{"formula": "zinc(II) oxide", "case": "complex of Ag at the Zn position and Mg at the Zn position, charge 0, spin 1/2, about C1 symmetry, nucleus: Zn with 4 O at 1.96 to 1.99 Å, 3.06 Å from the atom with the most spin", "xc": "DD-PBE0 on HSE06 geometries", "remark": "the isotropic part lacks core polarization", "isotropic ⁶⁷Zn hyperfine coupling a [MHz]": -5.53, "axial ⁶⁷Zn hyperfine coupling b (A∥ = a + 2b) [MHz]": 0.69}
{"formula": "aluminum nitride", "case": "complex of Ca at the Al position and Zn at the Al position, charge -1, spin 1/2, about Cs symmetry, nucleus: Zn with 4 N at 1.99 to 2.03 Å, part of the defect, 2.03 Å from the atom with the most spin", "xc": "DD-PBE0 on HSE06 geometries", "remark": "the isotropic part lacks core polarization", "isotropic ⁶⁷Zn hyperfine coupling a [MHz]": -20.6, "axial ⁶⁷Zn hyperfine coupling b (A∥ = a + 2b) [MHz]": 2.83}